DFT results

crystal; symmetry; functional; remark; result
Y3Pd4As4; Immm; DFT (r2SCAN); -; "electrons per atom (filled shells, Y 4d) 2.1; band centre from the Fermi level (filled shells, Y 4d) -3.12 eV; electrons per atom (filled shells, Pd 4d) 9.2; band centre from the Fermi level (filled shells, Pd 4d) -3.47 eV; electrons per atom (filled shells, As 4s) 1.5; band centre from the Fermi level (filled shells, As 4s) -11.90 eV"
barium silver ruthenium bromide BaAg2RuBr8; No. 2; r2SCAN+rVV10; -; net moment 0.00 μB per atom
C16H20CuN14; P-1; r2SCAN+rVV10; -; magnetisation 0.026 T
Cs4MgCl6; R-3c; r2SCAN + spin-orbit coupling; -; "valence spin splitting 0.00 meV; valence spin splitting coefficient α 0.00 eV Å; conduction spin splitting 0.00 meV; conduction spin splitting coefficient α 0.00 eV Å"
yttrium rhodium germanide Y5Rh2Ge; No. 140; DFT (r2SCAN); -; "mean Bader charge (Y) 1.41 e; mean Bader charge (Rh) -2.30 e; mean Bader charge (Ge) -2.35 e"
tantalum nickel selenide Ta2Ni3Se8; No. 55; DFT (r2SCAN); -; "hole mass (along c) 1.6 m_e; hole mass (along a) 1.8 m_e; hole mass (along b) 4.4 m_e"
potassium praseodymium thulium telluride K3Pr2TmTe6; No. 12; r2SCAN+rVV10; 4f levels left out; computed band gap 1.53 eV
La4ZnAl3 intermetallic; No. 166; DFT (r2SCAN); -; energy of formation -0.37 eV per atom